Simulation summary

Measurements on SnS2 (P-3m1) find an electron mobility of 46 cm²/(V s) (single crystal, 298 K, n-type, vapor transport, annealed 500 C in <1 atm sulfur) and an electron mobility of 50 cm²/(V s) (single crystal). We ran PBEsol on HSE06 bands with spin–orbit coupling on 2H-stannic sulfide and found that its electron mobility at 300 K (mean over directions) is 54.64 cm²/(V s), its electron mobility at 300 K (in the basal plane) is 64.48 cm²/(V s) and its electron mobility at 300 K (along c) is 34.95 cm²/(V s).

When Ni3CoLa4Ca2 (Cm, No. 8) (under biaxial strain of -1% in the (001) plane) is calculated with DFT (PBEsol) (remark: without LO-TO splitting), the highest zone-center phonon is 175 cm-1.

When ZnHgSe2 (Cm, No. 8) (at p = 4 GPa) is calculated with r2SCAN meta-GGA, the lattice constant a is 13.56 Å, the lattice constant b is 4.065 Å, the lattice constant c is 7.159 Å, the density is 7.234 g/cm³, the mean distance to the nearest neighbour is 2.456 Å and the shortest distance from Hg to its first shell of neighbours is 2.603 Å.

When In4CsBr5 (I4/m, No. 87) is calculated with WC, the electron effective mass is 0.59 m_e.

We ran PET-OMAD-S (machine-learned potential) on D019 Mg3Y (P6_3/mmc, No. 194) and found that its volume is 24.3 Å³/atom.

When Tl2VF4 (I4/mmm, No. 139) ((001) plane strained biaxially by +2.4%, remaining dimensions unchanged) is calculated with PBEsol+DMFT, the computed band gap is 2.54 eV.

We ran DFT (PBEsol) on Mg2Cd2S3Se (Pmm2, No. 25) and found that its static dielectric constant is 8.2.

We ran HSE06 hybrid DFT on SnGeO4 (Pmmm, No. 47) (+4.5% axial strain along [100] at fixed cross-section) and found that its lowest optical phonon at the zone centre (negative if imaginary) is 93.36 cm⁻¹.

We ran r2SCAN meta-GGA on Zn3HgMgS5 (R3m, No. 160) and found that its hole mass (harmonic mean over directions) is 0.547 m_e.

When TaRu3 (Pm-3m) is calculated with DFT (PBEsol), the volume is 14.3 Å³/atom.

We ran HSE06 hybrid DFT on barium hexafluorostannate (Fm-3m, No. 225) (under biaxial strain of -1.6% in the (001) plane) and found that its computed band gap is 8.28 eV.

We ran MACE-MPA-0 (machine-learned potential) on D019 SnFe3 (P6_3/mmc, No. 194) (under biaxial strain of -2.4% in the (0001) plane) (remark: without LO-TO splitting) and found that its highest zone-center phonon is 211 cm-1.

We ran rev-vdW-DF2 on In3Cd3P3SeS2 (Cm, No. 8) and found that its volume is 26.9 Å³/atom.

We ran r2SCAN meta-GGA on CdZn3SeTe3 (Pmm2) and found that its volume is 28.6 Å³/atom.

When Au2Pt4Cd5Mg (I4/mmm, No. 139) is calculated with r2SCAN+SOC, the volume is 17.3 Å³/atom.

We ran DFT (PBEsol) on AlIrOsZr (F-43m, No. 216) and found that its volume is 15.4 Å³/atom.